First-principles data

amorphous InGaZnO4 cooled from the melt at 3 K/ps, O atom (bonded to 1 In and 2 Ga; 2.95 Å from the defect) at an O vacancy (charge +2; the missing O was bonded to 2 In, 1 Ga and 1 Zn; nearest metals In at 2.4 Å, In at 2.5 Å, Zn at 2.5 Å, Ga at 2.9 Å and Ga at 3.4 Å) by DFT (r2SCAN) (remark: such values missed their lab check; a learned potential made the glass) → ¹⁷O quadrupolar coupling constant C_Q 4.73 MHz, asymmetry parameter of the nuclear quadrupole interaction 0.82
amorphous In-Ga-Zn oxide (In:Ga:Zn = 2:2:1), O atom (bonded to 1 In, 1 Ga and 2 Zn at 1.89 to 2.24 Å), defect-free, quenched sample 3 by r²SCAN with semicore states (remark: such values missed their lab check; a learned potential made the glass) → ¹⁷O quadrupolar coupling constant C_Q -2.63 MHz